Crystal & Space group & Functional & Shear modulus of elasticity [GPa] & Tensile modulus [GPa] & Poisson ratio (ν) & Density [g/cm3] & Bulk modulus [GPa] & Universal anisotropy factor A$_{U}$ \\
\hline
MnFeTi(PO4)3 & R3c & r²SCAN+U & 61.0 & 160 & 0.31 & 3.31 & 141 & 0.08 \\
Li$_{5}$NbO$_{5}$ (lithium niobium oxide) & #15 & r²SCAN & 47.1 & 119 & 0.26 & 3.05 & 81.3 & 0.71 \\
NbV$_{6}$W intermetallic & #38 & r²SCAN & 49.4 & 136 & 0.37 & 8.46 & 175 & 0.72 \\
Sc$_{3}$ZrSn$_{2}$C$_{2}$ (scandium zirconium tin carbide) & #156 & r²SCAN & 74.5 & 182 & 0.22 & 5.57 & 109 & 0.05 \\
Mn$_{3}$GeBr$_{8}$ & #166 & r²SCAN+U+rVV10 & 11.2 & 28.5 & 0.28 & 4.40 & 19.3 & 2.0 \\
Sc$_{2}$CuSe (scandium copper selenide) & #63 & r²SCAN & 46.5 & 119 & 0.28 & 5.05 & 89.4 & 0.94 \\
LaY$_{2}$TaO$_{7}$ (lanthanum yttrium tantalum oxide) & #63 & r²SCAN & 92.8 & 235 & 0.27 & 6.68 & 166 & 0.02 \\
CoSbO4 & Cmmm & r²SCAN+U & 133 & 336 & 0.27 & 6.68 & 236 & 1.5 \\